DFT results

When TlDySe$_2$ in R$\bar{3}$m is calculated with PBEsol, with HSE06's band energies, the μ$_e$ along c is 22 cm² V⁻¹ s⁻¹.